Calculated properties

We ran r2SCAN on Os on Al's site in α-Al2O3 (space group R-3c) (charge -1) (remark: such values missed their lab check) and found that its initial-state O 1s binding-energy shift from the perfect crystal (mean over 3 atoms 2.1 Å from the defect's centre, the lower in value of 2 sorts there) is -0.65 eV, its initial-state O 1s binding-energy shift from the perfect crystal (mean over 3 atoms 2.1 Å from the defect's centre, the higher in value of 2 sorts there) is -0.33 eV and its initial-state O 1s binding-energy shift from the perfect crystal (mean over 3 atoms 3.3 Å from the defect's centre) is -0.37 eV.

We ran r2SCAN on a defect pair of substitutional N on the O site and substitutional N on the O site in β-gallium(III) oxide (space group No. 12) (charge 0, on the O site with 3 Ga at 1.84 to 1.94 Å) (remark: such values missed their lab check) and found that its initial-state O 1s binding-energy shift from the perfect crystal (mean over 4 atoms 2.7 Å from the defect's centre) is -0.19 eV, its initial-state O 1s binding-energy shift from the perfect crystal (mean over 4 atoms 3.6 Å from the defect's centre) is 0.04 eV, its initial-state O 1s binding-energy shift from the perfect crystal (one atom 3.9 Å from the defect's centre) is 0.10 eV and its initial-state O 1s binding-energy shift from the perfect crystal (mean over 2 atoms 5.1 Å from the defect's centre) is -0.11 eV.

When a defect pair of a vacancy on the O sublattice and substitutional N on the O site in α-quartz silica (space group No. 154) (charge -1) is calculated with r2SCAN (remark: such values missed their lab check), the initial-state O 1s binding-energy shift from the perfect crystal (one atom 3.5 Å from the defect's centre) is -0.84 eV, the initial-state O 1s binding-energy shift from the perfect crystal (one atom 3.7 Å from the defect's centre, the lower in value of 2 sorts there) is -1.31 eV, the initial-state O 1s binding-energy shift from the perfect crystal (one atom 3.7 Å from the defect's centre, the higher in value of 2 sorts there) is -0.93 eV, the initial-state O 1s binding-energy shift from the perfect crystal (one atom 3.9 Å from the defect's centre) is -1.27 eV, the initial-state O 1s binding-energy shift from the perfect crystal (one atom 4.3 Å from the defect's centre, the lower in value of 2 sorts there) is -0.76 eV and the initial-state O 1s binding-energy shift from the perfect crystal (one atom 4.3 Å from the defect's centre, the higher in value of 2 sorts there) is -0.56 eV.

When a vacancy on the O sublattice in HfZrO<sub>4</sub> (HZO) (space group No. 7) (polar orthorhombic phase, Hf and Zr in alternate (001) planes, charge -2, on the O site with 2 Hf at 2.13 to 2.25 Å and 2 Zr at 2.13 to 2.26 Å) is calculated with r2SCAN (remark: such values missed their lab check), the initial-state O 1s binding-energy shift from the perfect crystal (one atom 3.9 Å from the defect's centre) is -0.43 eV and the initial-state O 1s binding-energy shift from the perfect crystal (one atom 4.2 Å from the defect's centre) is -0.55 eV.

When Hg on Hf's site in monoclinic HfO2 (space group P21/c) (charge -2) is calculated with r2SCAN (remark: such values missed their lab check), the initial-state O 1s binding-energy shift from the perfect crystal (one atom 2.2 Å from the defect's centre, the lower in value of 2 sorts there) is -0.76 eV, the initial-state O 1s binding-energy shift from the perfect crystal (one atom 2.2 Å from the defect's centre, the higher in value of 2 sorts there) is -0.66 eV, the initial-state O 1s binding-energy shift from the perfect crystal (one atom 2.3 Å from the defect's centre) is -0.56 eV, the initial-state O 1s binding-energy shift from the perfect crystal (one atom 2.4 Å from the defect's centre, the lower in value of 2 sorts there) is -0.81 eV, the initial-state O 1s binding-energy shift from the perfect crystal (one atom 2.4 Å from the defect's centre, the higher in value of 2 sorts there) is -0.61 eV and the initial-state O 1s binding-energy shift from the perfect crystal (one atom 2.5 Å from the defect's centre, the lower in value of 2 sorts there) is -0.84 eV.

We ran r2SCAN on Cd on Zr's site in monoclinic ZrO2 (space group P21/c) (charge -2) (remark: such values missed their lab check) and found that its initial-state O 1s binding-energy shift from the perfect crystal (one atom 2.2 Å from the defect's centre, the lower in value of 2 sorts there) is -0.75 eV, its initial-state O 1s binding-energy shift from the perfect crystal (one atom 2.2 Å from the defect's centre, the higher in value of 2 sorts there) is -0.67 eV, its initial-state O 1s binding-energy shift from the perfect crystal (one atom 2.3 Å from the defect's centre) is -0.59 eV, its initial-state O 1s binding-energy shift from the perfect crystal (mean over 3 atoms 2.4 Å from the defect's centre, the lower in value of 2 sorts there) is -0.72 eV, its initial-state O 1s binding-energy shift from the perfect crystal (one atom 2.4 Å from the defect's centre, the higher in value of 2 sorts there) is -0.52 eV and its initial-state O 1s binding-energy shift from the perfect crystal (one atom 3.6 Å from the defect's centre) is -0.36 eV.

We ran r2SCAN on Si on Ga's site next to a vacancy of In in InGaZnO4 (space group P2/m) (Ga and Zn ordered in rows, charge -2, on the In site with 6 O at 2.15 to 2.21 Å) (remark: such values missed their lab check) and found that its initial-state O 1s binding-energy shift from the perfect crystal (one atom 1.1 Å from the defect's centre) is -0.91 eV, its initial-state O 1s binding-energy shift from the perfect crystal (one atom 1.9 Å from the defect's centre) is -0.17 eV, its initial-state O 1s binding-energy shift from the perfect crystal (one atom 2.7 Å from the defect's centre, the lower in value of 2 sorts there) is -1.64 eV, its initial-state O 1s binding-energy shift from the perfect crystal (one atom 2.7 Å from the defect's centre, the higher in value of 2 sorts there) is -1.38 eV, its initial-state O 1s binding-energy shift from the perfect crystal (one atom 2.9 Å from the defect's centre, the lower in value of 2 sorts there) is -0.22 eV and its initial-state O 1s binding-energy shift from the perfect crystal (one atom 2.9 Å from the defect's centre, the higher in value of 2 sorts there) is -0.02 eV.

We ran r2SCAN on substitutional Br on the O site in c-indium(III) oxide (charge +1) (remark: such values missed their lab check) and found that its initial-state O 1s binding-energy shift from the perfect crystal (one atom 2.7 Å from the defect's centre) is 0.18 eV, its initial-state O 1s binding-energy shift from the perfect crystal (one atom 2.9 Å from the defect's centre) is 0.44 eV, its initial-state O 1s binding-energy shift from the perfect crystal (mean over 2 atoms 3.0 Å from the defect's centre) is 0.45 eV, its initial-state O 1s binding-energy shift from the perfect crystal (one atom 3.1 Å from the defect's centre, the 3rd highest in value of 3 sorts there) is 0.28 eV, its initial-state O 1s binding-energy shift from the perfect crystal (one atom 3.1 Å from the defect's centre, the 2nd highest in value of 3 sorts there) is 0.38 eV and its initial-state O 1s binding-energy shift from the perfect crystal (one atom 3.1 Å from the defect's centre, the highest in value of 3 sorts there) is 0.54 eV.

We ran r2SCAN on Na on Zn's site in wurtzite ZnO (space group P63mc) (charge -1) (remark: such values missed their lab check) and found that its initial-state O 1s binding-energy shift from the perfect crystal (mean over 3 atoms 2.2 Å from the defect's centre, the lower in value of 2 sorts there) is -1.23 eV, its initial-state O 1s binding-energy shift from the perfect crystal (one atom 2.2 Å from the defect's centre, the higher in value of 2 sorts there) is -1.16 eV and its initial-state O 1s binding-energy shift from the perfect crystal (one atom 3.2 Å from the defect's centre) is -0.35 eV.